| formula | space group | system | method | calculated band gap [eV] | experiment |
|---|---|---|---|---|---|
| B₄N₂PAs | P3m1, trigonal | - | HSE | 0.70 | - |
| B19 MoRh | Pmma | +2.4% uniaxial strain along [010] | HSE | 0.00 | unstrained MoRh (phase not stated): band gap = 0 eV (a metal, no gap) |
| SnPbSi | Imm2, orthorhombic | - | HSE12s | 0.00 | - |
| SiSnGe2O8 | Imm2 | - | HSEsol | 3.80 | - |